First-principles data

SevenNet-0 (machine-learned potential) run on zinc-blende GaAs in F-43m, +1% uniaxial strain along [110] finished: strain energy E_s = 0.527 meV atom⁻¹, uniaxial stress (tension positive) = 0.710 GPa